Computed values

r²SCAN gives RhNi2Cu2Al5 [Cm, No. 8] a cell volume per atom of 13.6 A^3/atom.